Calculated properties

| formula | symmetry | case | functional | remark | result |
|---|---|---|---|---|---|
| O vacancy near the interfaces of HfO₂ over SiO₂ on Si(001) | - | 2.6 Å into the amorphous SiO2 from interface 1, the upper (001) face of Si against SiO2, total charge 0, reaction: among the atoms of Si-Si + HF, a step that breaks F-H and forms Hf-O, O-Hf, Si-H and Si-F | r²SCAN+rVV10 | one path at one site in one model; the reactants have a lower arrangement; not checked against measurements | reaction energy (final less initial state) -3.68 eV |
| CH₂CHCHCO* → CHCHCHCO* + H* on Rh(111) | - | - | optB88-vdW//rev-vdW-DF2 | not checked against measurements | reaction energy (each species adsorbed separately) 0.18 eV |
| bare Ru(0001) | - | reaction Ru(cymene)(chd) → C16H21Ru* + H* (by C-H scission; Ru(cymene)(chd) = (1,3-cyclohexadiene)(p-cymene)ruthenium) at a full inhibitor layer of acetic acid (bound by AcOH → C2H3O2* + ½ H2; 7.6 per nm²), 1.57 nm² cell | r²SCAN+rVV10 | not checked against measurements; from a constrained structure, not a true saddle; the inhibitors move aside, over an unknown barrier | transition-state energy (relative to the separated reactants) 3.97 eV; activation barrier (from the adsorbed state) 4.55 eV; shift of the transition-state energy by the inhibitor (inhibited less uninhibited surface, each at its best site) 6.34 eV |
| the gas-phase dissociation AlCl(NMe3) → Al(NMe3) + Cl | - | - | r²SCAN-D4//ωB97X-D3(BJ) | not checked against measurements | bond dissociation energy at 0 K 5.11 eV |
| AlMe2Cl adsorbed on bare monoclinic ZrO2(001) | - | undissociated, 0.93 molecules/nm² | r²SCAN+rVV10 | not checked against measurements; counts from the monomer, though the vapour can be largely dimers; the surface is metastable, as it has a lower form; at best metastable, as a reacted form is lower in r2SCAN+rVV10; a bond of the surface opens | adsorption energy (negative if bound) -3.23 eV |
| conversion of one MoF₆(g) with 3 HCOOH(g) to Mo(s), releasing 3 CO₂(g) and 6 HF(g) | - | - | ωB97M(2) with measured sublimation enthalpies | the same calculation in ωB97M-V missed its lab check | reaction enthalpy at 298 K -0.66 eV |
| Rh(C₂H₅)F₂* → RhF₂* + C₂H₅* on Al/Rh-terminated RhAl(110) | - | - | harmonic transition-state theory on r²SCAN+rVV10//rev-vdW-DF2 | the same calculation in rev-vdW-DF2 missed its lab check on barriers | log10 of the forward rate constant in s⁻¹ (200 °C) 0.9; log10 of the forward rate constant in s⁻¹ (300 °C) 2.9; log10 of the forward rate constant in s⁻¹ (400 °C) 4.3; log10 of the backward rate constant in s⁻¹ (300 °C, per site at unit coverages) 7.7 |
| SiI₂OCH₃(ads) → SiIOCH₃(ads) + I(ads) on Si-terminated TaSi₂(101̄2) | - | - | harmonic transition-state theory on RPBE//rev-vdW-DF2 | - | log10 of the forward rate constant in s⁻¹ (200 °C) 8.7; log10 of the forward rate constant in s⁻¹ (300 °C) 9.3; log10 of the forward rate constant in s⁻¹ (400 °C) 9.7 |
| C(ads) on Ir(111) with an existing CH coverage of 7.8 nm⁻² | - | slab area 1.03 × 10⁻¹⁴ cm² per cell | optB88-vdW//rev-vdW-DF2 | the same calculation in rev-vdW-DF2 missed its lab check on clean surfaces | formation energy (against CH4(g) and H2(g)) 2.35 eV; change in adsorption energy from the clean surface (positive if weaker) 0.89 eV |
| amorphous Ga-Zn mixed oxide with a molar Ga-to-Zn ratio of 2:1 | - | O atom (bonded to 2 Ga and 1 Zn; 2.82 Å from the defect) at interstitial H (charge -1; as a hydroxyl; nearest metals Ga at 2.4 Å, Ga at 2.4 Å, Ga at 2.5 Å, Ga at 2.5 Å and Ga at 2.6 Å) | r2SCAN | not checked against measurements; a learned potential made the glass; metals trap two of the electrons, and in HSE06 such forms are almost never as stable as charge +1; without the cell's charged background, about 0.2 eV higher per unit of positive charge; with the core hole its sign may differ | initial-state O 1s binding-energy shift (relative to its element's mean in the defect-free film) -0.69 eV; initial-state O 1s binding-energy shift (relative to the same atom without the defect) -0.61 eV |
| wurtzite AlN containing 12.5 at.% boron relative to total cations | - | stress-free, Al₄₂B₆N₄₈ SQS supercell, one configuration, monodomain | r²SCAN+rVV10 | not checked against measurements | elastic constant C11 429 GPa; elastic constant C12 146 GPa; elastic constant C13 116 GPa; elastic constant C33 405 GPa; elastic constant C44 129 GPa |
| Si•(O₂Si) dangling bond near the Si(001)/SiO₂ boundary in interface model 2 | - | 0.9 Å into the amorphous SiO2 from interface 1, total charge 0, reaction: Si• + HCl → Si-Cl + H | LC-ωPBE | one path at one site in one model; not checked against measurements | reaction energy (final less initial state) 0.12 eV |
| EtSH adsorbed on Si(100)-(2×1), with one OH and one H on each dimer, and every OH on the same side of the row | - | undissociated, 0.85 molecules/nm² | r²SCAN+rVV10 | not checked against measurements | adsorption energy (negative if bound) -0.56 eV |
| amorphous Nb2O5 | - | reaction Nb-O + H2O → Nb-OH + H-O of one molecule with one Nb-O bond, at one 1.91 Å bond picked as typical, with the attacked Nb bonded to 5 O, and the leaving O to 2 Nb at an angle of 151° to the bond | r²SCAN+rVV10 | this method missed its lab check on reaction energies; a learned potential made the glass; other bonds change too; the search is unsure in glasses with a metal; the attacked bond doesn't fully break | free energy of reaction (each gas at 1 bar, 25 °C) -0.01 eV; free energy of reaction (each gas at 1 bar, 400 °C) 0.62 eV; free energy of reaction (each gas at 1 bar, 900 °C) 1.43 eV |
| CH2CH adsorbed on Si-terminated TiSi(210) (axes b < c < a) | - | - | r²SCAN+rVV10//rev-vdW-DF2 | the same calculation in rev-vdW-DF2 missed its lab check | formation energy (against CH4(g) and H2(g)) 1.90 eV |
| a-SiO₂ surface at a coverage of 4.1 F nm⁻² | - | etch step (*O)2SiF2 + HF(g) + NH3(g) → (*O)SiF3 + *OH + NH3(g) (HF breaking the Si-O back bond, with NH3 as the proton's relay), Si center, neighbors before reaction F (1.56 Å), F (1.58 Å), O (1.60 Å) and O (1.61 Å), scission of the 1.61 Å bond, 1.45 nm² cell | HSE06-D3(BJ)//r²SCAN+rVV10 | r2SCAN+rVV10 missed its lab check on barriers; a barrierless path may exist; a higher saddle may lie on the way; one patch of a glass that a learned potential made; one site of one small amorphous model; the saddle covers only a later part of the step; the surface is metastable, as it has a lower form | transition-state energy (relative to the separated reactants) -0.97 eV |
| amorphous Si3N4 with 4.3 NH2 and 4.3 NH per nm² | - | reaction [C5H7O2]* + MoCl5 → Cl* + [C5H7O2]MoCl4 at a full inhibitor layer of acetylacetone (enol) (bound by Hacac + NH2* → C5H7O2* + NH3; 3.4 per nm²), less one molecule per cell,, 1.16 nm² cell, gas at 10 Pa | transition-state theory on optB88-vdW//r²SCAN+rVV10 | not checked against measurements; its edge-sharing tetrahedra may be unusually reactive; one patch of a glass that a learned potential made; the slab has a lower form; with estimated vibrations | log10 of the net rate per site in s⁻¹, ignoring competing reactions (250 °C) -18.0; log10 of the net rate per site in s⁻¹, ignoring competing reactions (400 °C) -14.2; log10 of the net rate per site in s⁻¹, ignoring competing reactions (550 °C) -12.0 |
| gaseous MoO2(OH) | - | name: hydroxodioxomolybdenum | ωB97M-V//ωB97X-D3(BJ) | - | change in the cation's energy on relaxing from the neutral's geometry -0.32 eV; change in the anion's energy on relaxing from the neutral's geometry -0.21 eV |
| gas-phase dissociation PhCOOH → Ph + HOCO | - | parent molecule: benzoic acid | ωB97M-V//ωB97X-D3(BJ) | not checked against measurements | bond dissociation energy at 0 K 4.67 eV |
| thermal ALD of Co on Co(0001) from CoCl2, then NH3, then H2 | - | doses: 10 Pa for 2 s then 100 Pa for 10 s then 100 Pa for 10 s, with 5 s purges | a mean-field microkinetic model on r²SCAN+rVV10//rev-vdW-DF2 (worse than guessing on published processes) | this model missed its lab check; growth may be false or begin too cold, as the functionals may put it too far downhill; no growth of Co, with solid CoCl2 favoured; that may be false, as this functional puts deposition too far uphill | net Co growth per cycle (100 °C) 0.00 atoms/nm²; net Co growth per cycle (200 °C) 0.0067 atoms/nm² |
| polar orthorhombic (Pca21) HfO2 with Ba on 9.38% of the cation sites and compensating vacancies on 4.69% of the O sites | - | stress-free, one quasi-random Hf29Ba3O61 cell, single domain, axis 1 the long one and 3 along the polarization as counted from fluorite | LDA | not checked against measurements; a more distorted form of the stress-free polar phase is lower | piezoelectric constant d33 -3.8 pm/V; piezoelectric constant d31 -1.2 pm/V; piezoelectric constant d32 -3.4 pm/V; piezoelectric constant d15 -1.6 pm/V; piezoelectric constant d24 4.9 pm/V; piezoelectric constant d33,f of a clamped film (along c) -5.38 pm/V |
| monoclinic HfO₂ | #14 | F(O)-V(O) associate, at O sites with 3 Hf neighbors (average 2.08 Å) and 3 Hf neighbors (average 2.08 Å), spin moment 0 μB in the +3 charge state and 1 μB in the +2 charge state | HSE06 | the pair isn't bound at some charges | transition level above valence band (+3/+2) 3.50 eV; transition level below conduction band (+3/+2) 2.22 eV |
| Mo(CO)6 adsorbed on a free monolayer of WSe2 | - | coverage 0.66 per nm², intact | rev-vdW-DF2//r²SCAN+rVV10 | not checked against measurements | adsorption energy (negative if bound) -0.32 eV |
| Si–C bond scission in Si(NH₂)₃-CH₂SiH₃, a molecular model of SiCN, via acidic hydrolysis with H₃O⁺ in water | - | microsolvated by 3 extra waters, 1 mol/L etchant, associative route | ωB97M-V/C-PCM//B3LYP-D4 | this method missed its lab check; probably overstates the barrier, as another protonated group would leave first | Gibbs energy barrier at 25 °C (largest rise from the reactants or any minimum reached first) 149.1 kJ/mol; log10 of the Eyring rate per bond in s⁻¹ (25 °C, 1 mol/L of etchant) -13.3 |
| Mg/Hf co-substituted wurtzite Al₀.₇₅Sc₀.₂₅N with cation-site fractions of 4.17% Mg and 4.17% Hf | - | 0 GPa, Al₃₂Sc₁₂Hf₂Mg₂N₄₈ quasirandom supercell, single configuration | LDA | - | longitudinal sound speed along c at open circuit 8.32 km/s |
| intermediate in the aqueous cleavage of the Si-O bond of Si(OH)2-O in the ring Si(OH)2O(Si(OH)2O) (a cluster model of strained SiO2) by HF | - | 3 further explicit waters, etchant at 1 mol/L, associative path; at this point: adduct | B3LYP-D4/C-PCM | - | Si-O distance (bond to the leaving group) 1.863 Å; Si-F distance (new bond) 1.689 Å; angle between the new bond and the bond to the leaving group 173 degrees |
| I⁺ + Mn + 2e⁻ channel in the electron ionization of gas-phase MnI | - | - | CCSD(T)//ωB97X-D3(BJ) | not checked against measurements; includes a large, rough spin-orbit shift | thermochemical threshold energy at 0 K 12.41 eV |
| substitutional Cl at the O site in a-InGaZnO with In:Ga:Zn = 2:2:1 | - | charge -1, as a chloride ion, with two electrons trapped near it, with Cl bonded to In at 2.56 Å, In at 2.66 Å | r2SCAN | a learned potential made the glass | highest harmonic wavenumber of the defect's atoms, with the host held 248 cm-1; Bader charge of that Cl -0.66 e |
| reaction Cu(cyclo[CH2CH2CHCHCH2CHCHCH])(hfac)* → Cu(hfac)* + cyclo[CH2CH2CHCHCH2CHCHCH]* on Al-terminated θ-CuAl2(001) | - | hfac: hexafluoroacetylacetonate | harmonic transition-state theory on r²SCAN+rVV10//rev-vdW-DF2 | the same calculation in rev-vdW-DF2 missed its lab check on barriers; a pose with a barely broken bond is lower; the saddle has no imaginary mode on a rigid slab; further bonds break past the saddle | log10 of the forward rate constant in s⁻¹ (200 °C) -0.4; log10 of the forward rate constant in s⁻¹ (300 °C) 2.0; log10 of the forward rate constant in s⁻¹ (400 °C) 3.7 |
| amorphous InGaZnO4 (cooled at 3 K/ps) | - | O atom (bonded to 1 In, 2 Ga and 1 Zn; 3.00 Å from the defect) at interstitial H (charge +1; as a hydroxyl; nearest metals Ga at 2.5 Å, Ga at 2.5 Å, In at 2.7 Å, In at 2.7 Å and In at 3.0 Å) | r2SCAN | such values missed their lab check; a learned potential made the glass | quadrupole coupling C_Q of ¹⁷O 3.38 MHz; field-gradient asymmetry η 0.41 |
| clean Al(111) | - | surface Al atom (bonded to 9 Al, and to Si of the adsorbate; 0.2 Å above the adsorbate-free surface's top heavy atom) beside reacted SiH2Cl2 (split into ClH2Si (on Al) and Cl (on Al)), θ = 0.91 nm⁻² | r²SCAN on r²SCAN+rVV10 geometries | other products may be lower | Bader charge of Al (ground state) 0.55 e; Bader charge of Al (with the core hole, counting its charge) -1.03 e |
| Mg/Si co-substituted wurtzite Al₀.₆₇Sc₀.₃₃N with cation-site fractions of 8.33% Mg and 8.33% Si | - | stress-free, Al₂₄Sc₁₆Si₄Mg₄N₄₈ SQS supercell, one configuration, monodomain | r²SCAN+rVV10 | - | clamped-ion piezoelectric constant e33 -0.51 C/m²; internal-strain part of the piezoelectric constant e33 3.13 C/m²; clamped-ion elastic constant C33 364 GPa |